DFT results

a photovoltaic cell's simulation (drift-diffusion, with HSE06's gap and AMSET on r²SCAN's bands) gives YIn3S6 in R3 a cell efficiency under the laser at 638 nm of 0.00 %. a photovoltaic cell's simulation (drift-diffusion, with HSE06's gap and AMSET on r²SCAN's bands) predicts that In2TeSe in P-6m2 has a cell efficiency under the laser at 638 nm of 6.88 %, a fill factor under the laser at 638 nm of 59 %, a short-circuit current per watt under the laser at 638 nm of 466 mA/W and an open-circuit voltage under the laser at 638 nm of 0.25 V.